Task: estimate the HSE06 on r2SCAN geometries result for an O atom (bonded to 4 In; 3.23 Å from the defect) at an O vacancy holding one H (charge -1; as H on metal; the missing O was bonded to 3 In and 1 Ga; nearest metals Ga at 1.6 Å, In at 1.8 Å, In at 2.3 Å, In at 2.7 Å and In at 3.4 Å) in amorphous In-Ga-Zn-O (In:Ga:Zn = 3:1:1) (remark: such values missed their lab check; a learned potential made the glass; metals trap two of the electrons, and in HSE06 such forms are almost never as stable as charge +1).
Answer: ¹⁷O NMR quadrupolar coupling parameter C_Q 3.92 MHz